With r2SCAN+DMFT at 600 K with a fixed double counting, we obtain for Fe2Co3 [I4/mmm] (double counting: fixed, kelvin: 600) a magnetic-ion PDOS normalized to the total DOS at the poorer DMFT gap edge (0 when the gap is absent or determined by a wide band) of 0.00 %.